amorphous SiO$_2$ surface bearing 4.1 OH groups per nm², MoCl5 adsorbed on a full inhibitor layer of 1,2,4-triazole (bound by triazole + OH* → C2H2N3* + H2O; 3.4 per nm²), 1.45 nm² surface unit cell / transition-state theory on rev-vdW-DF2//r2SCAN+rVV10 (remark: not checked against measurements; one patch of a glass that a learned potential made; the slab has a lower form; with estimated vibrations) / Arrhenius activation energy of molecular desorption at 400 °C 1.27 eV / log10 of the rate coefficient for molecular desorption in s⁻¹ at 250 °C 6.4 / log10 of the rate coefficient for molecular desorption in s⁻¹ at 400 °C 9.1 / log10 of the rate coefficient for molecular desorption in s⁻¹ at 550 °C 10.8